Calculated properties

According to r²SCAN, tetragonal NiAl14 (space group No. 136) has a Fermi-level DOS projected onto Ni 3d orbitals (per eV per Ni atom) of 0.54 and a Fermi-level DOS projected onto Al 3p orbitals (per eV per Al atom) of 0.25. According to r²SCAN, orthorhombic La4Sb3O4 (space group No. 38) has a Fermi-level DOS projected onto La 5d orbitals (per eV per La atom) of 0.053, a Fermi-level DOS projected onto La 4f orbitals (per eV per La atom) of 0.018, a Fermi-level DOS projected onto Sb 5s orbitals (per eV per Sb atom) of 0.011, a Fermi-level DOS projected onto Sb 5p orbitals (per eV per Sb atom) of 0.34 and a Fermi-level DOS projected onto O 2p orbitals (per eV per O atom) of 0.009. At the r²SCAN level, MgZn2Al (space group Cmcm) shows a Fermi-level DOS projected onto Zn 3d orbitals (per eV per Zn atom) of 0.007 and a Fermi-level DOS projected onto Al 3p orbitals (per eV per Al atom) of 0.32. At the r²SCAN level, orthorhombic Sc3Cu4Ga4 (space group No. 71) shows a Fermi-level DOS projected onto Sc 3d orbitals (per eV per Sc atom) of 1.04, a Fermi-level DOS projected onto Cu 3d orbitals (per eV per Cu atom) of 0.19, a Fermi-level DOS projected onto Ga 4s orbitals (per eV per Ga atom) of 0.033 and a Fermi-level DOS projected onto Ga 4p orbitals (per eV per Ga atom) of 0.68. According to r²SCAN, tetragonal GdPdSb2 (space group No. 129) has a Fermi-level DOS projected onto Gd 5d orbitals (per eV per Gd atom) of 0.54, a Fermi-level DOS projected onto Gd 4f orbitals (per eV per Gd atom) of 0.067, a Fermi-level DOS projected onto Pd 4d orbitals (per eV per Pd atom) of 0.41, a Fermi-level DOS projected onto Sb 5s orbitals (per eV per Sb atom) of 0.029 and a Fermi-level DOS projected onto Sb 5p orbitals (per eV per Sb atom) of 0.49. According to r²SCAN, orthorhombic Mg3RhSn2 (space group No. 71) has a Fermi-level DOS projected onto Rh 4d orbitals (per eV per Rh atom) of 0.47, a Fermi-level DOS projected onto Sn 5s orbitals (per eV per Sn atom) of 0.033 and a Fermi-level DOS projected onto Sn 5p orbitals (per eV per Sn atom) of 0.67. At the r²SCAN level, Sr2CaPd4Ga3 (space group P-4m2) shows a Fermi-level DOS projected onto Sr 4d orbitals (per eV per Sr atom) of 0.43, a Fermi-level DOS projected onto Ca 3d orbitals (per eV per Ca atom) of 0.36, a Fermi-level DOS projected onto Pd 4d orbitals (per eV per Pd atom) of 0.24, a Fermi-level DOS projected onto Ga 4s orbitals (per eV per Ga atom) of 0.062 and a Fermi-level DOS projected onto Ga 4p orbitals (per eV per Ga atom) of 0.75. At the r²SCAN+rVV10 level, AgSn2SbTe4 (space group P2/m) shows a Fermi-level DOS projected onto Ag 4d orbitals (per eV per Ag atom) of 0.035, a Fermi-level DOS projected onto Sn 5s orbitals (per eV per Sn atom) of 0.066, a Fermi-level DOS projected onto Sn 5p orbitals (per eV per Sn atom) of 0.14, a Fermi-level DOS projected onto Sb 5s orbitals (per eV per Sb atom) of 0.007, a Fermi-level DOS projected onto Sb 5p orbitals (per eV per Sb atom) of 0.32 and a Fermi-level DOS projected onto Te 5s orbitals (per eV per Te atom) of 0.016. At the r²SCAN level, FeAl3Si2 (space group I4cm) shows a Fermi-level DOS projected onto Fe 3d orbitals (per eV per Fe atom) of 0.34, a Fermi-level DOS projected onto Al 3p orbitals (per eV per Al atom) of 0.12 and a Fermi-level DOS projected onto Si 3p orbitals (per eV per Si atom) of 0.058. According to r²SCAN, monoclinic NiRu2Rh2 (space group No. 15) has a Fermi-level DOS projected onto Ni 3d orbitals (per eV per Ni atom) of 1.31, a Fermi-level DOS projected onto Ru 4d orbitals (per eV per Ru atom) of 1.05 and a Fermi-level DOS projected onto Rh 4d orbitals (per eV per Rh atom) of 0.98. At the r²SCAN level, Cu5Au2Zn2 (space group C2) shows a Fermi-level DOS projected onto Cu 3d orbitals (per eV per Cu atom) of 0.084, a Fermi-level DOS projected onto Au 5d orbitals (per eV per Au atom) of 0.068 and a Fermi-level DOS projected onto Zn 3d orbitals (per eV per Zn atom) of 0.006. According to r²SCAN, tetragonal EuZn2Ge2 (space group No. 139) has a Fermi-level DOS projected onto Eu 5d orbitals (per eV per Eu atom) of 0.36, a Fermi-level DOS projected onto Eu 4f orbitals (per eV per Eu atom) of 0.25, a Fermi-level DOS projected onto Zn 3d orbitals (per eV per Zn atom) of 0.011, a Fermi-level DOS projected onto Ge 4s orbitals (per eV per Ge atom) of 0.067 and a Fermi-level DOS projected onto Ge 4p orbitals (per eV per Ge atom) of 0.22. At the r²SCAN level, Mg5In3 (space group Fmmm) shows a Fermi-level DOS projected onto In 5s orbitals (per eV per In atom) of 0.082 and a Fermi-level DOS projected onto In 5p orbitals (per eV per In atom) of 0.47. According to r²SCAN, hexagonal Ca3Pd2In3Ge (space group No. 189) has a Fermi-level DOS projected onto Ca 3d orbitals (per eV per Ca atom) of 0.26, a Fermi-level DOS projected onto Pd 4d orbitals (per eV per Pd atom) of 0.11, a Fermi-level DOS projected onto In 5s orbitals (per eV per In atom) of 0.050, a Fermi-level DOS projected onto In 5p orbitals (per eV per In atom) of 0.31, a Fermi-level DOS projected onto Ge 4s orbitals (per eV per Ge atom) of 0.040 and a Fermi-level DOS projected onto Ge 4p orbitals (per eV per Ge atom) of 0.20. At the r²SCAN level, monoclinic Sr3RhC4 (space group No. 12) shows a Fermi-level DOS projected onto Sr 4d orbitals (per eV per Sr atom) of 0.39, a Fermi-level DOS projected onto Rh 4d orbitals (per eV per Rh atom) of 0.12 and a Fermi-level DOS projected onto C 2p orbitals (per eV per C atom) of 0.18. At the r²SCAN level, tetragonal PtCu6Zn (space group No. 123) shows a Fermi-level DOS projected onto Pt 5d orbitals (per eV per Pt atom) of 0.28, a Fermi-level DOS projected onto Cu 3d orbitals (per eV per Cu atom) of 0.098 and a Fermi-level DOS projected onto Zn 3d orbitals (per eV per Zn atom) of 0.008.